DFT results

## CaLaTeSe in R3m, #160
PBEsol results
bulk modulus B: 56 GPa

## B<sub>3</sub>PAsSb in P3m1, #156
MACE-MPA-0 (machine-learned potential) results
bulk modulus B: 145 GPa

## Mn5FeAl3 in Fmm2
r²SCAN results
remark: doubtful: a missing or small moment may come from starting with too little spin, or none
bulk modulus B: 225 GPa

## Li<sub>2</sub>Bi<sub>2</sub>O<sub>2</sub>SSe in P4mm, #99
rVV10 results
bulk modulus B: 65 GPa